AuS2Sb2 [P21/m, monoclinic], free-standing 2D crystal, 1 monolayer
functional: r²SCAN+rVV10
computed band gap E_g: 0.0 eV

La2Cu3ZnAl4 [P-4m2], neutral Zn-on-Cu antisite (4-fold site), 30-atom cell
functional: PBEsol
electronic density of states near the Fermi level (within about 0.4 eV): 0.562 states/eV per atom

ZrNi2Ge3 [I4/mmm], As substituting for Ge (5-fold site), 1 in 12
functional: rVV10
electronic density of states near the Fermi level (within about 0.4 eV): 0.398 states/eV per atom

Al3Ru [P42/mnm, tetragonal], substitutional silicon on the aluminum site (9-fold site), substituted fraction x = 1/24
functional: PBEsol
energy of substitution: 0.2 eV

Pd3Tl2Se2 [R-3m]
functional: r²SCAN+SOC
electronic density of states near the Fermi level (within about 0.4 eV): 0.511 states/eV per atom

Se3V2 [P21/m, monoclinic], substitutional antimony on the selenium site (3-fold site), substituted fraction x = 1/18
functional: r²SCAN
electronic density of states near the Fermi level (within about 0.4 eV): 0.689 states/eV per atom

MoNb2W8 [C2/m, monoclinic]
functional: r²SCAN
computed band gap E_g: 0.0 eV

AsGa3InSb3 [R3m, rhombohedral], (11-20) slab, 4.3 Å thick
functional: PBEsol
ionization potential (IP): 4.9 eV

AsPSb2Zr4 [P-3m1, trigonal]
functional: HSEsol
computed band gap E_g: 0.0 eV

Cd2Hg2PbSe5 [P1, triclinic], neutral mercury vacancy (site 2 of 2), 30 atoms per supercell, pure elements as reference
functional: PBEsol
E_form: 1.7 eV

Al3As2Ga3Sb4 [Pmm2, orthorhombic]
functional: HSE06
computed widest band gap in the vicinity of the Fermi level: 0.790 eV
computed gap between the highest occupied and lowest unoccupied levels: 0.790 eV

Ru2Si [Pnma, orthorhombic], substitutional lithium on the silicon site, substituted fraction x = 1/8
functional: r²SCAN
unit-cell edge length a: 5.227 Å
b: 4.006 Å
c: 7.413 Å
average bond length at the dopant site (10 nearest neighbors): 2.594 Å
change in average atomic volume: -0.361 %